| Compound | Symmetry | System | Theory | Remark | Result |
|---|---|---|---|---|---|
| reduced-density amorphous InGaZnO$_{4}$ (ρ = 5.53 g cm⁻³) | - | O atom (bonded to 1 In, 1 Ga and 2 Zn at 1.88 to 2.26 Å), defect-free, quenched sample 4 | LAK on r²SCAN geometries | such values missed their lab check; a learned potential made the glass | quadrupole coupling C_Q of ¹⁷O 3.02 MHz |
| α-cristobalite SiO2(101) with 4.9 single silanols per nm² | - | band of the symmetric C-H stretch of CH2 bonded to C and Si (one mode per cell) at the reacting site after the step O-H* + Si(nPr)Cl3 → O-Si(nPr)Cl2* + HCl, 1.6 nm² cell | r²SCAN+rVV10 | not checked against measurements; the product may have lower forms | infrared intensity (per cell, field normal to the surface) 0.3 km/mol |
| Cu(111)-supported Pt2 cluster | - | unreacted with the surface | r²SCAN+rVV10 | this method missed its lab check | energy of the heaped or upright form less the flat-lying form 2.73 eV |
| near-interface O vacancy with H incorporated in an amorphous Al$_{2}$O$_{3}$/bixbyite In$_{2}$O$_{3}$(001) stack | - | 4.7 Å into the bixbyite In2O3 from interface 1 | HSE06 | one site in one model; the passivant doesn't stay bonded at the defect; its depth differs with its charge; not checked against measurements | passivation reaction energy (negative if exothermic) exchanging atoms with H2 molecules (Fermi level at mid-gap of bixbyite In2O3) -1.04 eV |
| the aqueous cleavage of the Si-N bond of Si(OH)3-N(SiH3)2 (a cluster model of silicon nitride) by water | - | 3 further explicit waters, in pure water, associative path | LC-ωPBE-D3(BJ)/SMD//B3LYP-D4 | this method missed its lab check | Gibbs energy of the reactant complex relative to the separated reactants (25 °C) 9.8 kJ/mol; Gibbs energy of the first intermediate relative to the separated reactants (adduct, 25 °C) 98.0 kJ/mol; Gibbs energy of the second transition state relative to the separated reactants (H transfer, 25 °C) 97.5 kJ/mol; Gibbs energy of the second intermediate relative to the separated reactants (adduct, 25 °C) 49.7 kJ/mol; Gibbs energy of the third transition state relative to the separated reactants (Si-N breaks, 25 °C) 52.2 kJ/mol; Gibbs energy of the product complex relative to the separated reactants (25 °C) -7.6 kJ/mol |
| the aqueous equilibrium [Ti(OH)4(H2O)2] + C5H9NO2 ⇌ [Ti(C5H8NO2)(OH)3(H2O)] + 2 H2O | - | ligand, in any protonation state: L-prolinate | PBE0-D3(BJ)/SMD//B3LYP-D4 with 12 explicit outer waters | not checked against measurements, and ωB97M-V/SMD's mean absolute error on binding constants is 1.8 log units | log10 of the equilibrium constant at 25 °C 7.3 |
| neutral As atom interacting with a neutral W atom in vacuum | - | lowest electronic state found, relative to the separate atoms | scalar-relativistic CCSD(T) | not checked against measurements; lacks spin-orbit coupling, which matters here | interaction energy (1 Å apart) 186.4 eV; interaction energy (1.1 Å apart) 118.3 eV; interaction energy (1.3 Å apart) 48.35 eV; interaction energy (1.4 Å apart) 30.21 eV; interaction energy (1.5 Å apart) 17.99 eV; interaction energy (1.6 Å apart) 9.700 eV |
| gas-phase fragmentation of the NbF$_{4}$⁻ anion to F⁻ and neutral NbF$_{3}$ | - | - | ωB97M-V//ωB97X-D3(BJ) | not checked against measurements; a ground state's spin is unsure | dissociation energy at 0 K 4.01 eV |
| hexagonal molybdenum monophosphide | P-6m2 | WC-type structure, in tension along [2-1-10], other stresses relaxed | RPBE | the same calculation in r2SCAN missed its lab check | ideal tensile strength (first peak of the true stress) 21.1 GPa |
| reaction Ru(acac)2(CO)2* → Ru(acac)(CO)2* + acac* on Ru(0001) precovered with 7.5 H per nm² | - | 1.59 nm² cell, acac: acetylacetonate | optB88-vdW//rev-vdW-DF2 | the same calculation in rev-vdW-DF2 missed its lab check on clean surfaces' barriers; the saddle is mainly another motion than the bond's breaking | activation barrier from the adsorbed reactant 0.74 eV |
| gas-phase DI channel e⁻ + CHCl$_{2}$Br → 2e⁻ + CCl$_{2}$Br⁺ + H | - | - | CCSD(T)//ωB97X-D3(BJ) | - | thermochemical threshold energy at 0 K 11.95 eV |
| SiHMe3 adsorbed on bare RuAl(110) | - | coverage 1.00 per nm², reacted: split into SiC2H6 (on Ru), H (on Ru) and CH3 (on Ru), 1 Si-H and 1 Si-C bonds opened | rev-vdW-DF2 | the same calculation in r2SCAN+rVV10 missed its lab check; other products may be lower | reactive adsorption energy from the gas (negative if exothermic) -2.22 eV |
| germanium | - | As substitutional, charge +1, no free-carrier scattering, 1e20 defects/cm³ | HSE06 (partly with r²SCAN force constants) + T-matrix and Boltzmann transport | the same calculation in r2SCAN missed its lab check on dopants that give free carriers | reduction of the lattice thermal conductivity at 300 K 4.0 %; added thermal resistivity at 300 K 0.63 m K/kW |
| gaseous ReBr6 | - | - | PBE0-D3(BJ) | spin-orbit coupling is treated only roughly | Re-Br distance (centre to ligand) 2.433 Å; intrinsic atomic orbital charge on the central Re 1.08 e; Bader charge on the central Re 1.78 e |
| O diffusion along the Σ13 (431)[-111] symmetric tilt grain boundary in bcc Mo | - | - | r²SCAN | this method missed its lab check | migration barrier of the interstitial O (along [-111]) 0.83 eV; migration barrier of the interstitial O (along [2-57]) 1.37 eV |
| neutral H atom interacting with a neutral Sc atom in vacuum | - | lowest electronic state found | scalar-relativistic r²SCAN | - | highest occupied orbital energy (0.6 Å apart) -4.23 eV; highest occupied orbital energy (0.7 Å apart) -4.25 eV; highest occupied orbital energy (0.8 Å apart) -4.18 eV; highest occupied orbital energy (0.9 Å apart) -4.09 eV; highest occupied orbital energy (1 Å apart) -4.01 eV; highest occupied orbital energy (1.1 Å apart) -3.96 eV |